DFT results

Compound	Space group	Case	Theory	Result
LiSbO3	#148	ε_biax = -3% in the (11-20) plane	SCAN	calculated smallest direct gap 3.906 eV
LiNbS2	#187	ε_biax = -1.5% in the (0001) plane	DFT-PBEsol	lattice constant a 3.237 Å; lattice constant c 26.93 Å; density 4.455 g/cm³; mean distance to the nearest neighbour 2.457 Å; shortest distance from Nb to its first shell of neighbours 2.456 Å; longest distance from Nb to its first shell of neighbours 2.525 Å
Ge3P4	#176	-	DFT-PBE	density 3.352 g/cm³; mean distance to the nearest neighbour 2.366 Å; lattice constant a 10.05 Å; lattice constant c 3.874 Å; mean distance from the P site to its 3 nearest neighbours 2.381 Å
Cs2PbSnBr6	#83	under an applied pressure of 4 GPa	DFT (LDA)	lattice constant a 7.539 Å; lattice constant c 5.691 Å; density 5.499 g/cm³; mean distance to the nearest neighbour 2.909 Å
Na4SnO3	#9	ε_biax = -1.6% in the (100) plane	MACE-MPA-0+D3(BJ) (machine-learned potential)	volume 16.0 Å³/atom
WMoGeSi3	#8	ε_biax = +3% in the (001) plane	DFT-PBE	volume 14.9 Å³/atom
Au2O3	#43	under an applied pressure of 4 GPa	DFT-PBE	calculated smallest direct gap 1.132 eV
PtAg	P63/mmc	-	PET-OMat-S (machine-learned potential)	shear modulus (Hill average) 53.23 GPa; Young's modulus (Hill average) 143.5 GPa; elastic constant C11 273.4 GPa; elastic constant C12 116.9 GPa; elastic constant C13 99.31 GPa; elastic constant C33 245.7 GPa